r2SCAN+rVV10 gives BaInBi4 [F-43m] a permittivity at 633 nm (ε1) of -7.3 and a permittivity at 633 nm (ε2) of 17.
r2SCAN+U predicts that RbFeRu₂O₈ (rubidium iron ruthenium oxide) [C2/m] has an electron effective mass of 3.50 electron masses.